hybrid DFT (HSE06) predicts that v_N–Mg_Al in aluminum nitride (charge -1, spin 1/2, about Cs symmetry, nucleus: Al with 4 N at 1.88 to 1.89 Å, 3.04 Å from the atom with the most spin) (remark: the isotropic part lacks core polarization) has an isotropic ²⁷Al hyperfine coupling a of 17.6 MHz and an axial ²⁷Al hyperfine coupling b (A∥ = a + 2b) of 1.45 MHz. hybrid DFT (HSE06) predicts that Re on Al's site in α-Al2O3 (R-3c) (charge +2, spin 1, about C1 symmetry, nucleus: Al with 6 O at 1.84 to 1.96 Å, 3.33 Å from the atom with the most spin, the lower in axial coupling's size of 2 such) (remark: the isotropic part lacks core polarization) has an isotropic ²⁷Al hyperfine coupling a of 6.96 MHz and an axial ²⁷Al hyperfine coupling b (A∥ = a + 2b) of 1.01 MHz.